Formula, Space group, Method, Volume per atom [Å³/atom]
orthorhombic FeTlAs, Cmme, r2SCAN+rVV10, 21.9